* bulk diffusion of Pt in Ir: RPBE (remark: the same calculation in r2SCAN missed its lab check) diffusion barrier of the Pt_IrV_Ir pair 2.49 eV